DFT results

hybrid DFT (HSE06) predicts that the (001) surface of TiOBr [Pmmn] (ending in Br over Ti, from the bulk band edges) has an ionization energy of 6.3 eV.